Simulation summary

CdAsS2Br [C2/m] by r2SCAN+rVV10+SOC -> formation energy -0.62 eV/atom
Ca3GeO5 [P-43m] by HSE06 -> calculated band gap 4.06 eV